Calculated properties

## FeGaIrO₆ (P3̄1c, no. 163)
r2SCAN+U results
O c-axis RMS displacement at 298 K: 0.075 angstrom
rms thermal displacement of O atoms normal to the c axis at 298 K: 0.068 angstrom